Ti2TaO6Br in #63
functional: r2SCAN+rVV10
mean electron effective mass: 0.74 electron masses

LiInS2 in #33
functional: DFT (r2SCAN)
mean electron effective mass: 0.35 electron masses

NaCr5Se8 in #12
functional: DFT (r2SCAN)
mean electron effective mass: 0.88 electron masses

IrAsTe in #198
functional: r2SCAN+rVV10
mean electron effective mass: 0.89 electron masses